Q: What does HSE06+D3 give for Mg2SOCl2 in C2, #5?
A: The average Mg-site bond length (first coordination sphere) is 2.018 Å.